monoclinic HfCoCsS3 in #11 by r²SCAN → calculated band gap 0.7 eV